Calculated properties

Ga diffusion along the (11$\bar{2}$1)[1$\bar{1}$00] symmetric tilt grain boundary in hcp Ru / GGA-PBEsol (remark: the same calculation in r2SCAN missed its lab check) / activation energy including any defect formation (along [1-100]): 3.34 eV / activation energy including any defect formation (along [11-2-6]): 3.42 eV / activation energy in the easiest direction minus the bulk's: -1.59 eV / activation energy in the easiest direction minus the bulk's, plus the segregation energy: -2.24 eV
in-plane diffusion of B in the Σ = 7 (321)[$\bar{1}$11] symmetric tilt grain boundary of Ir (fcc) / GGA-PBEsol (remark: the same calculation in r2SCAN missed its lab check) / activation energy including any defect formation (along [-111]): 1.14 eV / activation energy including any defect formation (along [1-45]): 2.07 eV / activation energy in the easiest direction minus the bulk's: -1.36 eV / activation energy in the easiest direction minus the bulk's, plus the segregation energy: -3.22 eV
Mn diffusion along the coincidence interface of Cu(001) with TiN(001), matched at 13:9 surface cells, rotated by 33.7°, TiN strained by 1.5% and 1.5% / r²SCAN (remark: this method missed its lab check; an idealized interface; may depend on the cell's width) / activation energy including any defect formation (along [110]): 1.50 eV / activation energy including any defect formation (along [-110]): 1.50 eV / activation energy in the easiest direction minus the bulk's: -0.39 eV / activation energy in the easiest direction minus the bulk's, plus the segregation energy: -0.87 eV
Pt diffusion along the symmetrical [1$\bar{1}$0] tilt boundary (Σ = 3, (111) boundary plane) in face-centred cubic Cu / RPBE (remark: the same calculation in r2SCAN missed its lab check) / activation energy including any defect formation (along [1-10]): 1.99 eV / activation energy including any defect formation (along [11-2]): 1.99 eV / activation energy in the easiest direction minus the bulk's: -0.06 eV / activation energy in the easiest direction minus the bulk's, plus the segregation energy: -0.06 eV
Mg diffusion along the Σ5 (210)[001] symmetric tilt grain boundary in fcc Rh / GGA-PBEsol (remark: the same calculation in r2SCAN missed its lab check) / activation energy including any defect formation (along [001]): 2.42 eV / activation energy including any defect formation (along [1-20]): 2.76 eV / activation energy in the easiest direction minus the bulk's: -1.50 eV / activation energy in the easiest direction minus the bulk's, plus the segregation energy: -2.03 eV
ruthenium diffusion in the Mo lattice / r²SCAN (remark: this method missed its lab check) / activation energy including any defect formation: 3.93 eV
Sn migration along the coincidence-lattice interface of Rh(111) with Si-terminated 3C-SiC(111), matched at 4:3 surface cells, rotated by 30°, SiC strained by 0.7% and 0.7% / RPBE (remark: the same calculation in r2SCAN missed its lab check; an idealized interface) / activation energy including any defect formation (along [-101]): 2.73 eV / activation energy including any defect formation (along [1-21]): 2.73 eV / activation energy in the easiest direction minus the bulk's: -0.43 eV / activation energy in the easiest direction minus the bulk's, plus the segregation energy: -0.56 eV